Computed values

Within HSE06, a Ru_Sn center in rutile O2Sn in No. 136 (charge 0, spin 1, about D2h symmetry, nucleus: Ru with 6 O at 1.98 to 2.01 Å, part of the defect and with the most spin) (remark: transition-metal guests' couplings missed their lab check; the orbital term is left out, and may be large) is found to have a principal value of A(¹⁰¹Ru) closest to zero of 41.6 MHz, an intermediate-magnitude principal value of the ¹⁰¹Ru hyperfine tensor of 99.0 MHz, a largest-magnitude principal value of the ¹⁰¹Ru hyperfine tensor of 99.4 MHz and a core-polarisation contribution to A_iso(Ru-101) of 21.9 MHz.